Simulation summary

RbNbCl6 in R-3, (11-20) surface, 9.4 Å film by DFT (LDA) → E_vac − E_CBM 5.3 eV
rhombohedral InGeTe3 in R-3, rhombohedral, sheet, N = 2 layers by SCAN → E_vac − E_CBM 4.4 eV
monoclinic Rb2BaSn2Se4(010) in C2/m, monoclinic, 8.5 Å thick layer by DFT-r2SCAN → E_vac − E_CBM 2.4 eV
tetragonal GeTe2 (germanium ditelluride) in I-42d, tetragonal, (110) facet, 20.5 Å thick layer by HSEsol+SOC → E_vac − E_CBM 4.7 eV
tetragonal ordered Si0.5Ge0.5(001) in P4122, tetragonal, slab thickness 6.9 Å, H-passivated by HISS → E_vac − E_CBM 3.2 eV
monoclinic PdTeO3 in P21/m, monoclinic, sheet, N = 2 layers by DFT (LDA) → E_vac − E_CBM 3.9 eV
monoclinic ordered Sn0.5Ge0.25Si0.25(001) in P21/m, monoclinic, slab thickness 14.0 Å, H-passivated by DFT-r2SCAN → E_vac − E_CBM 4.0 eV
Tl3Cd2I7 in Pbam, (010) surface, 7.4 Å film by DFT (LDA) → E_vac − E_CBM 3.7 eV
orthorhombic ordered Ga0.2Al0.8P0.4As0.6(100) in Imm2, orthorhombic, 5.9 Å thick layer by DFT-r2SCAN → E_vac − E_CBM 5.0 eV
rhombohedral InSbGeTe4 in R3m, rhombohedral, sheet, N = 2 layers by r2SCAN+rVV10 (remark: doubtful) → E_vac − E_CBM 4.4 eV
rhombohedral Zn2In2O5(11-20) in R3m, rhombohedral, 6.9 Å thick layer by PBEsol+D3 → E_vac − E_CBM 4.8 eV
In6P5As in C2, (100) surface, 12.5 Å film by DFT-HSE06 → E_vac − E_CBM 3.9 eV
KCuCl2, (11-20) film, about 10 Å thick (on the ordered crystal's own axes), with Cs for the outermost K by DFT-r2SCAN → E_vac − E_CBM 1.5 eV
Na2TlAs in P21/m, (010) surface, 4.5 Å film by DFT-HSE06 → E_vac − E_CBM 1.9 eV
trigonal MnS2 (manganese disulfide) in P-3m1, trigonal, sheet, layer count 1 by r2SCAN+rVV10 → E_vac − E_CBM 5.4 eV
AuAsTe in Pnma, (010) surface, 9.0 Å film by DFT-PBEsol → E_vac − E_CBM 4.7 eV
tetragonal BaCaPb(101) in P4/nmm, tetragonal, 13.3 Å thick layer by DFT-r2SCAN → E_vac − E_CBM 3.7 eV
scheelite lutetium niobate(001) in I41/a, tetragonal, 10.7 Å thick layer by HISS → E_vac − E_CBM 3.0 eV
orthorhombic ScInS3 in Cmc21, orthorhombic, sheet, layer count 1 by HSE06+D3 → E_vac − E_CBM 4.1 eV
orthorhombic CsAlH2(100) in Cmcm, orthorhombic, 14.8 Å thick layer by DFT-PBEsol → E_vac − E_CBM 2.1 eV
Ba3Se2Po in P-3m1, (10-10) surface, 16.4 Å film by DFT-HSE06 → E_vac − E_CBM 2.5 eV
NaLiTe in Pnma, (100) surface, 11.4 Å film by DFT (LDA) → E_vac − E_CBM 4.0 eV
tetragonal Rb2NbO3F(100) in I4mm, tetragonal, 6.0 Å thick layer by DFT-PBEsol → E_vac − E_CBM 3.0 eV
rhombohedral PbHfO3 (lead hafnate) in R-3, rhombohedral, (11-20) facet, 11.3 Å thick layer by HSE12s → E_vac − E_CBM 2.3 eV
CuSO4 in P21/m, sheet, 3 layers by HLE17 (remark: not the ground state) → E_vac − E_CBM 9.0 eV
orthorhombic In2S3 (indium sulfide) in Imm2, orthorhombic, (100) facet, 11.8 Å thick layer by DFT-r2SCAN → E_vac − E_CBM 4.5 eV
trigonal NaIrS2(11-20) in P-3m1, trigonal, 7.3 Å thick layer by HISS → E_vac − E_CBM 3.7 eV
monoclinic MnPdO4 in C2/m, monoclinic, sheet, layer count 1 by DFT-HSE06 (remark: not the ground state) → E_vac − E_CBM 6.1 eV
orthorhombic GaAsO4 (gallium arsenate) in C2221, orthorhombic, (110) facet, 10.0 Å thick layer by LAK → E_vac − E_CBM 4.6 eV
trigonal CdI2 (cadmium iodide) in P-3m1, trigonal, sheet, N = 2 layers by DFT (LDA) → E_vac − E_CBM 4.2 eV
orthorhombic ordered Mg0.5Cd0.5S(110) in Pmc21, orthorhombic, 14.1 Å thick layer by DFT-HSE06 → E_vac − E_CBM 3.6 eV
CsLaTe2 in R-3m, (11-20) surface, 14.1 Å film by r2SCAN+D3(BJ)-ATM → E_vac − E_CBM 2.5 eV